First-principles data

At the r2SCAN+U level, Na2PbNiO4 in C2/m shows a volume of 11.8 Å³/atom. According to r2SCAN meta-GGA, the (110) surface of TiNiP in Pnma (no spin) has a surface energy of 1.99 J/m2. According to the Boltzmann equation for a metal (r2SCAN, scaled by Ziman's formula, with PBEsol's spin-orbit correction), HfSiSe in P4/nmm (spin-orbit: if heavy) has a phonon-limited resistivity at 77 K by Ziman's formula of 2.21 μΩ cm. At the r2SCAN meta-GGA level, a (10-14)-oriented surface of SrNi2Si in R-3m (no spin) shows a surface energy of 1.22 J/m2.